Simulation summary

| crystal | space group | functional | B0 [GPa] |
|---|---|---|---|
| Mg5S2SeTe2 | Cm | PET-OMat-S (machine-learned potential) | 43 |
| Co₂GaAl | P4/mmm, no. 123 | PET-OMAD-S (machine-learned potential) | 181 |
| Sr₂CaSe₃ | P3̄m1, no. 164 | PBEsol | 47 |
| ScCoAl5 | P4/mmm | PBEsol | 106 |
| BaCaCu₂P₂ | P3̄m1, no. 164 | HSE06 | 68 |
| dicalcium germanate | Fddd, no. 70 | PBEsol | 98 |
| Au₃Pd₂In | P6̄m2, no. 187 | PET-OMat-S (machine-learned potential) | 120 |
| Y₂Ir₂Ga | Immm, no. 71 | HISS | 138 |
| Ca6SeS4 | C2/m | MACE-MPA-0+D3(BJ) (machine-learned potential) | 49 |
| TaPd₄ | I4/m, no. 87 | MACE-MPA-0 (machine-learned potential) | 191 |
| TaNb7 | P4/mmm | GFN1-xTB (tight binding) | 112 |
| Ti₂NbNi | P4/mmm, no. 123 | HSE06 | 149 |